[DFT (PBEsol)] greenockite (cadmium monosulfide), +1.2% [0001] uniaxial strain: cell parameter a = 4.109 angstrom, c-axis lattice parameter = 6.792 angstrom, volumetric mass density = 4.832 g cm⁻³, ⟨dNN⟩ = 2.524 angstrom, d_min(S–first shell) = 2.524 angstrom, longest S–X distance (X = first-shell neighbor) = 2.533 angstrom; vs experiment: unstrained CdS (greenockite, hexagonal, P63mc): density = 4.82 g/cm³; unstrained CdS (hexagonal, P63mc): a = 4.14, c = 6.71 Å
[DFT (PBEsol)] ordered Ge2.5Si0.5C [#160]: cell parameter a = 3.582 angstrom, c-axis lattice parameter = 35.92 angstrom, volumetric mass density = 5.183 g cm⁻³, ⟨dNN⟩ = 2.121 angstrom, d_min(C–first shell) = 1.982 angstrom, longest C–X distance (X = first-shell neighbor) = 2.150 angstrom